DFT results

* Pd(111)/BaO(110) (rock salt type) interface: r²SCAN+rVV10 with HSE06 band edges E_c − E_F at the interface 1.46 eV
* LaPd5 contact on GaN(000-1): r²SCAN with HSE06 band edges (remark: this method failed its lab check) E_c − E_F at the interface 2.01 eV, E_F − E_v at the interface 1.14 eV
* tetragonal TiAl3(101)/rhombohedral LaCuO2(01-12) stack: r²SCAN+rVV10 with HSE06 band edges (remark: this method failed a lab check: a barrier's change between two metals on one substrate) E_c − E_F at the interface 1.16 eV, E_F − E_v at the interface 2.65 eV
* YIr contact on AlN(000-1): r²SCAN with HSE06 band edges (remark: this method failed its lab check) E_c − E_F at the interface 2.70 eV, E_F − E_v at the interface 2.91 eV
* GaN channel with a Zr0.9Al0.1O1.19N0.51 dielectric: r²SCAN with hybrid band edges (remark: a learned potential made the glass; this method failed a lab check: barrier for electrons) conduction band offset (CBO, barrier for electrons) 0.692 eV
* Nb3Rh contact on diamond(001): r²SCAN with HSE06 band edges (remark: this method failed its lab check) E_c − E_F at the interface 3.78 eV, E_F − E_v at the interface 1.52 eV
* Na contact on Cd2SeTe(001): r²SCAN with HSE06 band edges (remark: this method failed a lab check: a barrier's change between two contacts on one III–V crystal; this method failed a lab check: a barrier's change between two nitrides or other such compounds on Si or Ge) E_c − E_F at the interface -0.40 eV, E_F − E_v at the interface 1.50 eV
* Ni2Si contact on 4H-SiC(0001): r²SCAN with HSE06 band edges (remark: this method failed its lab check) E_c − E_F at the interface 1.53 eV, E_F − E_v at the interface 1.61 eV [experiment: Ni2Si on SiC (4H): Schottky barrier for electrons 1.6 eV (film, n-type epilayer, approximate value), Schottky barrier for holes 0.75 eV (1e+20 carriers per cm³, annealed ohmic contact, Al-implanted p-type (Al concentration given), thermionic field emission fit, contact resistivity vs temperature)]